Calculated properties

When gaseous Al(CH3CH(CH3)O)(CH3)2 is calculated with PBE0-D3(BJ), the dipole moment μ is 0.87 D, the energy of the highest occupied molecular orbital (HOMO) is -7.49 eV, the calculated HOMO–LUMO separation is 7.05 eV, the ZPE is 444.2 kJ/mol and the entropy S°(T) at T = 298 K is 441 J/(mol K).
We ran ωB97X-D3(BJ) on gaseous Ga(C2H5)2I and found that its dipole moment μ is 2.81 D.
We ran ωB97M-V without VV10//ωB97X-D3(BJ) on gaseous NH3 (name: ammonia) and found that its μ is 1.52 D and its static electronic polarizability (α<sub>xx</sub> + α<sub>yy</sub> + α<sub>zz</sub>)/3 is 2.07 Å³.
When an isolated pair of neutral Y and Mo atoms (lowest electronic state found, positive if the Mo end is positive) is calculated with scalar-relativistic r2SCAN, the permanent dipole moment (PDM) at R = 2.2 Å is -1.91 D.
We ran PBE0-D3(BJ) on gaseous CoCl2 and found that its dipole moment μ is 0.00 D, its energy of the highest occupied molecular orbital (HOMO) is -8.91 eV, its calculated HOMO–LUMO separation is 5.10 eV, its ZPE is 6.2 kJ/mol and its entropy S°(T) at T = 298 K is 286 J/(mol K).
When gaseous HfEtCl3 (name: trichloro(ethyl)hafnium) is calculated with ωB97M-V without VV10//ωB97X-D3(BJ), the μ is 1.40 D.
When a neutral He atom interacting with a neutral Li atom in vacuum (lowest electronic state found, positive if the Li end is positive) is calculated with scalar-relativistic r2SCAN, the permanent dipole moment (PDM) at R = 2 Å is -2.54 D, the permanent dipole moment (PDM) at R = 2.2 Å is -2.15 D, the permanent dipole moment (PDM) at R = 2.4 Å is -1.73 D, the permanent dipole moment (PDM) at R = 2.6 Å is -1.33 D, the permanent dipole moment (PDM) at R = 2.8 Å is -1.01 D and the permanent dipole moment (PDM) at R = 3 Å is -0.76 D.
We ran PBE0-D3(BJ) on gaseous Li(mmp) (mmp: 1-methoxy-2-methyl-2-propoxo) and found that its electric dipole moment is 5.58 D, its HOMO eigenvalue is -5.46 eV, its calculated ε<sub>LUMO</sub> − ε<sub>HOMO</sub> is 4.80 eV, its zero-point vibrational energy is 417.9 kJ/mol, its entropy at 298 K and standard pressure is 392 J/(mol K) and its strongest infrared absorption peak, harmonic wavenumber is 1151 cm^-1.
When gaseous SiF4(SMe2) is calculated with PBE0-D3(BJ), the electric dipole moment is 2.24 D, the HOMO eigenvalue is -6.68 eV, the calculated ε<sub>LUMO</sub> − ε<sub>HOMO</sub> is 6.32 eV, the zero-point vibrational energy is 234.3 kJ/mol, the entropy at 298 K and standard pressure is 445 J/(mol K) and the strongest infrared absorption peak, harmonic wavenumber is 978 cm^-1.
When a neutral Lu atom interacting with a neutral Au atom in vacuum (lowest electronic state found, positive if the Au end is positive) is calculated with scalar-relativistic r2SCAN, the permanent dipole moment (PDM) at R = 1 Å is -5.25 D, the permanent dipole moment (PDM) at R = 1.1 Å is -5.34 D, the permanent dipole moment (PDM) at R = 1.2 Å is -5.42 D, the permanent dipole moment (PDM) at R = 1.3 Å is -5.50 D, the permanent dipole moment (PDM) at R = 1.4 Å is -2.08 D and the permanent dipole moment (PDM) at R = 1.5 Å is -2.42 D.
When gaseous BMe(OH)2 (name: dihydroxy(methyl)borane) is calculated with ωB97M-V without VV10//ωB97X-D3(BJ), the μ is 1.49 D.
When a neutral Te atom interacting with a neutral Pt atom in vacuum (lowest electronic state found, positive if the Pt end is positive) is calculated with scalar-relativistic r2SCAN, the permanent dipole moment (PDM) at R = 0.9 Å is -3.30 D, the permanent dipole moment (PDM) at R = 1 Å is -2.00 D, the permanent dipole moment (PDM) at R = 1.1 Å is -0.61 D, the permanent dipole moment (PDM) at R = 1.2 Å is -1.35 D, the permanent dipole moment (PDM) at R = 1.3 Å is -0.88 D and the permanent dipole moment (PDM) at R = 1.4 Å is -0.27 D.
When gaseous Hf(NHSiH2NHSiH2OCH3)(MeCp)2(CH3) is calculated with ωB97X-D3(BJ), the dipole moment μ is 2.44 D.
We ran ωB97M-V without VV10//ωB97X-D3(BJ) on gaseous furan and found that its μ is 0.64 D and its static electronic polarizability (α<sub>xx</sub> + α<sub>yy</sub> + α<sub>zz</sub>)/3 is 7.20 Å³.
We ran scalar-relativistic r2SCAN on a neutral F atom interacting with a neutral Si atom in vacuum (lowest electronic state found, positive if the Si end is positive) and found that its permanent dipole moment (PDM) at R = 0.8 Å is -2.00 D, its permanent dipole moment (PDM) at R = 0.9 Å is -2.14 D, its permanent dipole moment (PDM) at R = 1 Å is -2.02 D, its permanent dipole moment (PDM) at R = 1.1 Å is -1.77 D, its permanent dipole moment (PDM) at R = 1.2 Å is -1.41 D and its permanent dipole moment (PDM) at R = 1.3 Å is -0.97 D.
When gaseous BCl2(OSiMe3) (name: dichloro(trimethylsiloxy)borane) is calculated with ωB97M-V without VV10//ωB97X-D3(BJ), the μ is 2.82 D.
We ran PBE0-D3(BJ) on gaseous iPr-dad (iPr-dad: 1,4-diisopropyl-1,4-diazabutadiene) and found that its dipole moment μ is 0.00 D, its energy of the highest occupied molecular orbital (HOMO) is -7.44 eV, its calculated HOMO–LUMO separation is 6.04 eV, its ZPE is 607.8 kJ/mol and its entropy S°(T) at T = 298 K is 442 J/(mol K).
When gaseous GeMe(OH)3 is calculated with PBE0-D3(BJ), the electric dipole moment is 0.28 D, the HOMO eigenvalue is -8.58 eV, the calculated ε<sub>LUMO</sub> − ε<sub>HOMO</sub> is 7.98 eV, the zero-point vibrational energy is 204.9 kJ/mol, the entropy at 298 K and standard pressure is 371 J/(mol K) and the strongest infrared absorption peak, harmonic wavenumber is 710 cm^-1.
We ran ωB97M-V without VV10//ωB97X-D3(BJ) on gaseous Y(OH)2 (name: dihydroxoyttrium) and found that its μ is 0.33 D.
When gaseous GeH2 is calculated with PBE0-D3(BJ), the electric dipole moment is 0.24 D, the HOMO eigenvalue is -6.96 eV, the calculated ε<sub>LUMO</sub> − ε<sub>HOMO</sub> is 3.93 eV, the zero-point vibrational energy is 28.4 kJ/mol, the entropy at 298 K and standard pressure is 220 J/(mol K) and the strongest infrared absorption peak, harmonic wavenumber is 1917 cm^-1.
We ran scalar-relativistic r2SCAN on a neutral Co atom interacting with a neutral Cd atom in vacuum (lowest electronic state found, positive if the Cd end is positive) and found that its permanent dipole moment (PDM) at R = 0.3 Å is 1.37 D, its permanent dipole moment (PDM) at R = 0.35 Å is 1.50 D, its permanent dipole moment (PDM) at R = 0.4 Å is 1.92 D, its permanent dipole moment (PDM) at R = 0.45 Å is 1.09 D, its permanent dipole moment (PDM) at R = 0.5 Å is 0.70 D and its permanent dipole moment (PDM) at R = 0.6 Å is 1.44 D.
When gaseous ZnC12H20N2S4, the monomer of Zn2(C6H10NS2)4 (C6H10NS2 has SMILES S=C([S-])N1CCCCC1) (from the crystal with space group P-1, 1 formula unit per primitive cell) is calculated with rev-vdW-DF2, the dipole moment μ is 0.85 D.
We ran PBE0-D3(BJ) on gaseous In(SiMe3)Cl2 and found that its electric dipole moment is 6.04 D, its HOMO eigenvalue is -7.59 eV, its calculated ε<sub>LUMO</sub> − ε<sub>HOMO</sub> is 5.75 eV, its zero-point vibrational energy is 298.0 kJ/mol, its entropy at 298 K and standard pressure is 492 J/(mol K) and its strongest infrared absorption peak, harmonic wavenumber is 862 cm^-1.
When a neutral Te atom interacting with a neutral La atom in vacuum (lowest electronic state found, positive if the La end is positive) is calculated with scalar-relativistic r2SCAN, the permanent dipole moment (PDM) at R = 1.4 Å is 0.90 D, the permanent dipole moment (PDM) at R = 1.5 Å is 1.24 D, the permanent dipole moment (PDM) at R = 1.6 Å is 1.82 D, the permanent dipole moment (PDM) at R = 1.8 Å is 0.71 D, the permanent dipole moment (PDM) at R = 2 Å is 2.64 D and the permanent dipole moment (PDM) at R = 2.2 Å is 3.88 D.
We ran scalar-relativistic r2SCAN on an isolated pair of neutral S and Rb atoms (lowest electronic state found, positive if the Rb end is positive) and found that its permanent dipole moment (PDM) at R = 0.5 Å is 1.05 D, its permanent dipole moment (PDM) at R = 0.6 Å is 2.69 D, its permanent dipole moment (PDM) at R = 0.7 Å is 2.88 D, its permanent dipole moment (PDM) at R = 0.8 Å is 2.49 D, its permanent dipole moment (PDM) at R = 0.9 Å is 2.03 D and its permanent dipole moment (PDM) at R = 1 Å is 1.85 D.
We ran ωB97M-V without VV10//ωB97X-D3(BJ) on gaseous LuCl2 (name: lutetium dichloride) and found that its μ is 2.52 D.
We ran ωB97X-D3(BJ) on gaseous RhH(C2H4)(acac)Cl (acac: acetylacetonate) (remark: a species has a lower, rearranged form) and found that its dipole moment μ is 5.90 D.
When gaseous PbI4 is calculated with PBE0-D3(BJ), the electric dipole moment is 0.00 D, the HOMO eigenvalue is -7.99 eV, the calculated ε<sub>LUMO</sub> − ε<sub>HOMO</sub> is 3.35 eV, the zero-point vibrational energy is 5.4 kJ/mol, the entropy at 298 K and standard pressure is 435 J/(mol K) and the strongest infrared absorption peak, harmonic wavenumber is 180 cm^-1.
We ran scalar-relativistic r2SCAN on an isolated pair of neutral Rh and Cd atoms (lowest electronic state found, positive if the Cd end is positive) and found that its permanent dipole moment (PDM) at R = 1.4 Å is -1.06 D, its permanent dipole moment (PDM) at R = 1.5 Å is -1.14 D, its permanent dipole moment (PDM) at R = 1.6 Å is -0.98 D, its permanent dipole moment (PDM) at R = 1.8 Å is -0.50 D, its permanent dipole moment (PDM) at R = 2 Å is -0.10 D and its permanent dipole moment (PDM) at R = 2.2 Å is -0.19 D.
When gaseous InCl3(NMe3) (name: trichloro(trimethylamine)indium) is calculated with ωB97M-V without VV10//ωB97X-D3(BJ), the μ is 6.38 D.
We ran PBE0-D3(BJ) on gaseous AlHI2 and found that its dipole moment μ is 0.58 D, its energy of the highest occupied molecular orbital (HOMO) is -7.81 eV, its calculated HOMO–LUMO separation is 5.89 eV, its ZPE is 22.7 kJ/mol and its entropy S°(T) at T = 298 K is 326 J/(mol K).
When gaseous Ru(CO)3 is calculated with ωB97X-D3(BJ), the dipole moment μ is 2.70 D.